Simulation summary

bixbyite Y2O3, substitutional Cu on the Y site (Cu(Y)), charge -1, spin 1/2, on the Y site with 6 O at a mean 2.28 Å, about C1 symmetry, nucleus: Cu with 4 O at 1.96 to 2.13 Å, part of the defect and with the most spin / PBEsol on HSE06 geometries (remark: transition-metal guests' couplings missed their lab check; the orbital term is left out, and may be large) / ⁶³Cu anisotropic hyperfine constant b (A∥ = a + 2b): -208 MHz